Computed values

Crystal  Case  Theory  Remark  Result
In-Ga-O in the amorphous phase (In:Ga at. ratio 1:1)  Ga atom (bonded to 5 O; to 6 O without the defect; 3.30 Å from the defect) at interstitial H (charge +1; as a hydroxyl; nearest metals Ga at 2.3 Å, Ga at 2.5 Å, In at 2.7 Å, In at 2.8 Å and Ga at 3.3 Å)  LAK on r²SCAN geometries  such values missed their lab check; a learned potential made the glass; includes a lasting rearrangement of the glass; the sign means little, as η is near 1  C_Q(⁷¹Ga) -20.4 MHz
elementary step CH3CH(CH3)O* → CH3CHCH3* + O* at the N/Ti-terminated (100) surface of TiN  -  r²SCAN+rVV10//rev-vdW-DF2  not checked against measurements  energy of reaction with all species adsorbed separately 0.13 eV
(110) face of In0.5Ga0.5As with no adsorbed species  recoil ejection of Ga from the surface, cell 1.46 nm², 0 K, Ga lying 0.84 Å below the highest atom (3 Ga-As bonds to the surface) recoiling with 7.027 eV at 25° from the outward normal, azimuth random and open, single trajectory  r²SCAN molecular dynamics  -  strongest attractive force pulling the gallium atom back towards the surface 2.50 eV/Å; height gained by the gallium atom at the force maximum 1.01 Å; emission angle with respect to the normal at the moment the gallium escapes the surface 46 °; lateral translational energy of Ga upon detachment from the surface 0.79 eV; slab KE as Ga clears the surface 0.24 eV; largest displacement of any substrate atom when the gallium atom breaks free of the surface 0.73 Å
reaction Ir(hfac)(CO)2(g) + 5/3 O3(g) → Ir(s) + 5/2 CF2O(g) + 2 CO2(g) + 5/2 CO(g) + HF(g)  hfac: hexafluoroacetylacetonate  rev-vdW-DF2  this method missed its lab check, putting depositions too far uphill  reaction energy (electronic) -10.73 eV; reaction free energy at 200 °C with each gas at 1 bar -14.90 eV; reaction free energy at 300 °C with each gas at 1 bar -15.71 eV; reaction free energy at 400 °C with each gas at 1 bar -16.52 eV
θ-aluminum oxide  nearest-neighbor Mg_{Al}–Mg_{Al} pair, charge 0, spin 1, on the Al site with 6 O at a mean 1.93 Å and the Al site with 6 O at a mean 1.93 Å, about Ci symmetry, nucleus: O with 3 Al at 1.76 to 1.89 Å, 2.95 Å from the atom with the most spin, mean of 2 alike  PBEsol on HSE06 geometries  -  isotropic ¹⁷O hyperfine constant A_iso -2.05 MHz; anisotropic ¹⁷O hyperfine coupling constant b (A∥ = a + 2b) -3.72 MHz; C_Q(¹⁷O) 2.07 MHz; Voronoi spin population of the atom 0.046 electrons
heterobilayer of parallel GaSe-type AlSe stacked on ZrS2 in the AbC AbbA configuration  stacking listed bottom to top, anions in uppercase, layers strained to a common in-plane lattice constant  optB86b-vdW  not checked against measurements  calculated E_gap 0.70 eV
a Ga vacancy near the interface of Al2O3 on Ga-terminated GaAs(001)  6.1 Å into the GaAs from interface 1, the upper cation-terminated (001) face of GaAs against Al2O3, at a site bonded to 4 As, Fermi level at the VBM of GaAs, against α-Ga  r2SCAN  one site in one model; the defect moves or rebonds away from this site; not checked against measurements  formation energy for a defect charge of 0 3.92 eV
amorphous HfO2 with 6.7 OH per nm²  surface Hf atom (bonded to 6 O, and to I of the adsorbate; 3.1 Å below the adsorbate-free surface's top heavy atom) beside intact adsorbed TiI4, coverage 0.84 per nm²  PBEsol ΔSCF on r²SCAN+rVV10 geometries  its lab check passed, but had no case like this; one small patch, and a learned potential made the glass; its calibration, in a metal, may not carry over; less sure for a transition metal in a compound  Hf 4f7/2 BE (vs. E_vac of the adsorbate-free surface, one-point calibration to experiment) 20.48 eV
amorphous multicomponent oxide with In, Ga and Zn cations in a mole ratio of 3:2:1  In atom (bonded to 5 O; 3.12 Å from the defect) at interstitial H (charge +1; as a hydroxyl; nearest metals Zn at 2.4 Å, Ga at 2.5 Å, Zn at 2.5 Å, In at 2.9 Å and In at 3.1 Å)  HSE06 on r²SCAN geometries  such values missed their lab check, which had only other elements; a learned potential made the glass  ¹¹⁵In quadrupolar coupling constant C_Q 155 MHz
decomposition of adsorbed SiH(CH3)3 to adsorbed SiH(CH3)2 and adsorbed CH3 on Mo(110) with 5.3 preadsorbed Br atoms per nm²  slab cell with a surface area of 1.12 nm²  RPBE//rev-vdW-DF2  the layer rearranges into a higher form than its reference, and a lower one may exist; any barrier to entering the layer is left out; only an estimate, as no saddle converged  apparent activation barrier, referenced to the gas-phase reactant 1.98 eV
gas-phase protolytic ligand exchange between IrCl(CO)3 and HN(CH3)2 forming Ir(N(CH3)2)(CO)3 and HCl  -  collision-limit rate theory on ωB97M-V//ωB97X-D3(BJ)  this method missed its lab check on rates; no saddle was found, and the real rate may be far lower  upper bound on log₁₀(k_∞/k_coll) at 100 °C -15.7; upper bound on log₁₀(k_∞/k_coll) at 200 °C -12.7; upper bound on log₁₀(k_∞/k_coll) at 300 °C -10.8; upper bound on log₁₀(k_∞/k_coll) at 400 °C -9.4
germanium vacancy close to the interface between SiO2 and Si0.75Ge0.25(001) strained to the Si lattice constant  in the Si0.75Ge0.25, 4.7 Å away from interface 2, site bonded to 1 germanium and 3 silicon atoms  r2SCAN  one site in one model; one charge is only metastable; the same calculation in HSE06 missed its lab check  (+2/+1) charge transition level above the VBM of Si0.75Ge0.25 -0.49 eV